Computed values

With PET-OMAD-S (machine-learned potential), we obtain for a sheet of WMo2S4TeSe (+3% biaxial strain in its plane) an energy relative to the unstrained structure of 23.48 meV per atom and an avg. in-plane σ$_{2D}$ (tension > 0) of 3.975 N/m.
With PET-OMAD-S (machine-learned potential), we obtain for a sheet of HgSiCSe (+3% biaxial strain in its plane) an energy relative to the unstrained structure of 18.78 meV per atom and an avg. in-plane σ$_{2D}$ (tension > 0) of 2.938 N/m.
Calculations on a sheet of ordered GaTe$_{0.5}$Se$_{0.5}$ (+1% uniaxial strain in its plane, at right angles to a shortest lattice vector) with r2SCAN yield an energy relative to the unstrained structure of 0.623 meV per atom and a uniaxial stress (tension positive) of 0.680 N/m.
With rev-vdW-DF2, we obtain for TaCl2I2 in Immm (+6.75% shear strain between [010] and [100]) an energy relative to the unstrained structure of 3.689 meV per atom and a τ$_{shear}$ of 0.555 GPa.